Calculations on Ru on the Ga site in gallium nitride (charge 0, spin 1/2, about Cs symmetry, nucleus: Ga with 4 N at 1.91 to 1.95 Å, 3.25 Å from the atom with the most spin, mean of 2 alike) with PBEsol on HSE06 geometries (remark: the isotropic part lacks core polarization) yield a gallium-69 contact hyperfine constant of 51.1 MHz and a dipolar hyperfine coupling T(⁶⁹Ga) (A∥ = A_iso + 2T) of 3.06 MHz.